formula, space group, theory, result
S2SeTeZn4, P-4m2, AM05, formation energy -0.54 eV per atom
Al3MoRh2, P4/mmm, DFT-PBEsol, total magnetic moment per atom 0.06 μB per atom